Computed values

Task: estimate the DFT (PBEsol) result for AlGaInN3 (Pmm2, no. 25) (Pmm2 order with 20% unlike pairs).
Answer: total energy with respect to the Pmm2 configuration with 60% unlike-atom pairs 4.471 meV per atom